Simulation summary

Calculations on Nb3Mn8Ga (space group P3m1) with r2SCAN yield an average QTAIM atomic volume of Nb of 16.0 Å^3, an average QTAIM atomic volume of Mn of 13.4 Å^3 and an average QTAIM atomic volume of Ga of 16.1 Å^3.
Calculations on Cm₃P₂S (space group Immm) with r2SCAN yield a Bader basin volume averaged over Cm sites of 20.2 Å^3, an average QTAIM atomic volume of P of 27.7 Å^3 and an average QTAIM atomic volume of S of 25.9 Å^3.